Calculations on the AbA–BcB–AbA–BaB stacking configuration of 4-layer WSe2 (sites lettered from the bottom, anions in capitals) with LDA (remark: not checked against measurements) yield a mean electrostatic potential at layer 2's atoms minus layer 1's (from the bottom) of -49.3 mV, a mean electrostatic potential at layer 3's atoms minus layer 2's (from the bottom) of 61.5 mV and a mean electrostatic potential at layer 4's atoms minus layer 3's (from the bottom) of -12.2 mV.

Calculations on a 5-layer stack of WS2 in AbA BcB CaC BcB CaC stacking (sites lettered from the bottom, anions in capitals) with rev-vdW-DF2 (remark: not checked against measurements) yield a mean electrostatic potential at layer 2's atoms minus layer 1's (from the bottom) of -52.3 mV, a mean electrostatic potential at layer 3's atoms minus layer 2's (from the bottom) of -60.2 mV, a mean electrostatic potential at layer 4's atoms minus layer 3's (from the bottom) of 59.8 mV and a mean electrostatic potential at layer 5's atoms minus layer 4's (from the bottom) of -68.5 mV.

Calculations on 5-layer MoS2 with AbA BcB AbA BaB AcA stacking (sites lettered from the bottom, anions in capitals) with LDA (remark: not checked against measurements) yield a mean electrostatic potential at layer 2's atoms minus layer 1's (from the bottom) of -65.9 mV, a mean electrostatic potential at layer 3's atoms minus layer 2's (from the bottom) of 78.0 mV, a mean electrostatic potential at layer 4's atoms minus layer 3's (from the bottom) of 0.0 mV and a mean electrostatic potential at layer 5's atoms minus layer 4's (from the bottom) of -93.8 mV.